Calculated properties

* rock-salt vanadium carbide: PET-OMAD-S (machine-learned potential) GH 177.5 GPa, Hill-averaged Young's modulus 440.5 GPa, single-crystal elastic constant C11 587.2 GPa, single-crystal elastic constant C12 131.8 GPa, single-crystal elastic constant C44 150.1 GPa, Poisson's ratio from the Hill-averaged bulk and shear moduli 0.241 [experiment: shear modulus = 159 GPa, Young's modulus = 434 GPa (297 K), Poisson's ratio = 0.22 (298 K)]